Simulation summary

oxidative addition reaction [Cu(acac)] + Si$_{2}$H$_{6}$ → [Cu(SiH$_{3}$)$_{2}$(acac)] in the gas phase, acac: acetylacetonate by ωB97X-D3(BJ) => first reactant's Hirshfeld charge on copper 0.41 e, r_Si–Si (reacting bond, reactant 2) 2.33 angstrom, MBO(Si–Si) for the reacting bond in the second reactant 0.95, reaction-site Si charge in the second reactant from Hirshfeld population analysis 0.2 e